compound & symmetry & system & method & remark & surface energy γ [J m⁻²] \\
\hline
zirconium nickel germanide ZrNiGe & P6₃mc, hexagonal & (112̄0) face, 6.1 Å film & r2SCAN & - & 2.27 \\
yttrium gold oxide YAuO₂ & P6₃/mmc, hexagonal & (101̄0) face, 15.3 Å film & LDA & doubtful: it includes the strain energy of another functional's geometry & 0.97 \\
(010) intermetallic Ca₂Ga₃Al surface & Cm, monoclinic & 4.5 Å film & PET-OMAD-S (machine-learned potential) & - & 0.86 \\
silver gallium oxide AgGaO₂ & Pna2₁, orthorhombic & (010) face, 3.5 Å film & HSE06 & - & 0.98 \\
cesium potassium mercury antimonide Cs₂K₂HgSb₂ & R3̄m, rhombohedral & (112̄0) face, 15.2 Å film & HISS & doubtful: it includes the strain energy of another functional's geometry & 0.21 \\
Mg8Rh2Au & C2/m & (001) surface, 6.2 Å film & MACE-MPA-0 (machine-learned potential) & - & 0.97 \\
(001) PdSbF₆ surface & Fm3̄m, cubic & 12.5 Å film & WC & doubtful: this method may have relaxed the cell to another structure than the given one & 0.21 \\
(001) alpha-TeVO₄ surface & P2₁/c, monoclinic & 12.1 Å film & r2SCAN+rVV10 & doubtful: it includes the strain energy of another functional's geometry & 0.68 \\
(101) B11 TiAg surface & - & 13.5 Å film & HSE06 & doubtful: it includes the strain energy of another functional's geometry & 1.84 \\
copper platinum antimonide CuPtSb & Cmce, orthorhombic & (110) face, 9.8 Å film & r2SCAN+D3(BJ) & doubtful: it includes the strain energy of another functional's geometry & 1.41 \\
(101) intermetallic Nb₅AlSn₂ surface & I4/mcm, tetragonal & 11.6 Å film & r2SCAN & - & 1.94 \\
(110) intermetallic MgRhCuSn surface & F4̄3m, cubic & 6.7 Å film & vdW-DF-cx & doubtful: it includes the strain energy of another functional's geometry & 1.33 \\
BaCuSb & P63/mmc & (11-20) surface, 6.8 Å film & PBEsol & - & 0.77 \\
(100) intermetallic SrAgZn₂In surface & Imm2, orthorhombic & 6.5 Å film & SevenNet-0 (machine-learned potential) & - & 0.57 \\
thorium aluminum carbide Th₂Al₂C₃ & Pnnm, orthorhombic & (010) face, 17.3 Å film & optPBE-vdW & doubtful: it includes the strain energy of another functional's geometry & 2.18 \\
gold aluminum sulfide AuAlS₂ & R3̄m, rhombohedral & (112̄0) face, 12.3 Å film & PBEsol & - & 0.59 \\